compound; case; functional; remark; LTC at room temperature with the defect modelled solely by changes in interatomic force constants [W/(m·K)]
3C-SiC; Sr at the C position (Sr_C), charge +4, no free-carrier scattering, 1e20 defects/cm³; r2SCAN + T-matrix and Boltzmann transport; "this method missed its lab check on dopants that give free carriers; the defect's scattering is probably a little low; rough, as an atom is too loosely held to be harmonic"; 190